{"compound": "SnGeTe2", "space_group": "Pm", "method": "DFT-HSE06", "remark": "doubtful: the step to a band edge, which was taken from another method's bands, may not hold here", "calculated VBM–CBM gap [eV]": 0.5}
{"compound": "wurtzite zinc selenide", "space_group": "P6₃mc", "system": "+3% biaxial strain in the (0001) plane, other dimensions held", "method": "DFT-PBE", "E(ε) − E(0) [meV atom⁻¹]": 15.46, "average in-plane normal stress (+ tensile, − compressive) [GPa]": 3.590}
{"compound": "tetragonal PbAl₂ZrO₆", "space_group": "P4/mmm", "method": "SevenNet-0 (machine-learned potential)", "volume [Å^3/atom]": 11}
{"compound": "tetragonal ZrAl", "space_group": "P4/mmm", "method": "vdW-DF-cx", "volume [Å^3/atom]": 19}
{"compound": "Pb3CdS4", "space_group": "Pmmm", "system": "-1% biaxial strain in the (001) plane", "method": "revPBE", "E(ε) − E(0) [meV atom⁻¹]": 1.695, "average in-plane normal stress (+ tensile, − compressive) [GPa]": -0.977}
{"compound": "monoclinic PbGe₂SiO₈", "space_group": "C2", "system": "+1% uniaxial strain along [100], other dimensions held", "method": "DFT-PBE", "remark": "doubtful", "hole effective mass (harmonic mean over directions) [m_0]": 4.451}
{"compound": "rhombohedral InGaSe₂", "space_group": "R3m", "system": "-1% biaxial strain in the (0001) plane", "method": "DFT (LDA)", "remark": "without LO-TO splitting", "highest Γ-point phonon frequency [cm^-1]": 276}
{"compound": "orthorhombic Al₃As₂Sb", "space_group": "Imm2", "method": "DFT-PBE", "min. optical phonon freq. at Γ (imag. as negative) [cm^-1]": 74.83}